{"formula": "ZrRh5Al4", "sg": "P4/mmm", "case": "(101) surface, 8.7 Å film", "xc": "DFT (PBEsol)", "DOS near EF (about ±0.2 eV) [states/eV per atom]": 0.441}
{"formula": "CdAg", "sg": "Pm-3m", "xc": "r2SCAN+rVV10", "DOS near EF (about ±0.2 eV) [states/eV per atom]": 0.249, "average vF [10⁵ m/s]": 15.62}